scandium copper zinc silicide Sc$_3$CuZn$_3$Si$_2$ (#189), (10-10)-oriented surface, 5.5 Å thick by r²SCAN → electronic density of states near the Fermi level (within about 0.2 eV) 0.564 states/eV per atom
Y5SiSe4 (I4/m) by PBEsol → electronic density of states near the Fermi level (within about 0.2 eV) 0.404 states/eV per atom, G$_{VRH}$ 47.15 GPa, VRH-averaged elastic modulus E 118.7 GPa, elastic stiffness coefficient c$_{11}$ 176.5 GPa, elastic stiffness coefficient c$_{12}$ 44.37 GPa, elastic stiffness coefficient c$_{13}$ 21.92 GPa
YIr3 (C2/m), (100) surface, 8.6 Å film by r2SCAN+rVV10 → electronic density of states near the Fermi level (within about 0.2 eV) 0.889 states/eV per atom
Co$_4$PtNi intermetallic (#191), (11-20)-oriented surface, 6.0 Å thick by PBEsol → electronic density of states near the Fermi level (within about 0.2 eV) 1.152 states/eV per atom, spin polarisation of the electronic states near the Fermi level -74.47 %, largest local spin magnetic moment μ$_{spin}$ 1.913 Bohr magnetons
ordered Ta$_3$W$_{0.5}$Mo$_{0.5}$ (100) (#139), 11.4 Å thick by r2SCAN+SOC (remark: doubtful) → electronic density of states near the Fermi level (within about 0.2 eV) 0.929 states/eV per atom
yttrium hafnium nitride YHfN$_2$ (#166), (11-20)-oriented surface, 4.9 Å thick by HSE06 → electronic density of states near the Fermi level (within about 0.2 eV) 0.417 states/eV per atom
RuPdZnGa (F-43m), (110) surface, 8.5 Å film by HSE06 → electronic density of states near the Fermi level (within about 0.2 eV) 0.370 states/eV per atom
Ru2PtCuAl2 (Cmmm), (100) surface, 8.3 Å film by LDA → electronic density of states near the Fermi level (within about 0.2 eV) 1.019 states/eV per atom